According to PBEsol, rhombohedral Ge4 Hf1 N8 Si1 (R3m, rhombohedral) has a computed band gap of 1.9 eV.

At the rev-vdW-DF2 level, tetragonal As1 Mn1 O3 (I4mm, tetragonal) shows a volume of 12 Å³ per atom.